DFT results

Task: estimate the PBE result for NaCoO2 (sodium cobalt oxide) (space group Pmmn, #59).
Answer: largest atomic spin magnetic moment 1.595 μB

Task: estimate the SCAN result for Cr2OSCl2 (space group Pmm2, #25).
Answer: largest atomic spin magnetic moment 3.002 μB

Task: estimate the rev-vdW-DF2 result for ZnFeSe2 (space group P-4m2, #115) (uniaxial strain ε = -1% along [001]).
Answer: largest atomic spin magnetic moment 2.836 μB, elastic strain energy 0.164 meV atom⁻¹ and σ (uniaxial, tension positive) -0.218 GPa

Task: estimate the r2SCAN result for Sr3Fe2VO8 (space group P1, #1).
Answer: largest atomic spin magnetic moment 4.000 μB

Task: estimate the PBE+U result for Ba4TiV2O10 (space group I4/mmm, #139).
Answer: largest atomic spin magnetic moment 1.000 μB

Task: estimate the PBE+U result for NaMn4O8 (space group C2/m, #12).
Answer: largest atomic spin magnetic moment 3.880 μB

Task: estimate the LDA result for Sr2TiMnO6 (space group Fm-3m, #225) (applied [001]–[110] shear of +5.4%).
Answer: largest atomic spin magnetic moment 2.495 μB, elastic strain energy 12.45 meV atom⁻¹ and τ_shear 6.733 GPa

Task: estimate the r2SCAN result for MgFeZn8O10 (space group P1, #1).
Answer: largest atomic spin magnetic moment 3.710 μB